1. low-quartz SiO2(0001), initially bare with surface Si-O-Si linkages, after 7.0 O per square nanometer are each substituted with 2 F, A = 1.44 nm² per surface cell: r²SCAN+rVV10 (remark: a rebuilt layer, which a real surface needn't reach) number of broken back bonds per cell 11
2. InGaZnO4 in P2/m, interstitial N, Ga and Zn ordered in rows, charge +3, C1 symmetry, local vibrational mode: the 3rd highest of 3 found about its light atoms: r2SCAN meta-GGA (remark: its lab check passed, but had no case like this; further local modes may be missing) ν_harm(¹⁵N) − ν_harm(¹⁴N) for isotopic substitution of the defect N -4.0 1/cm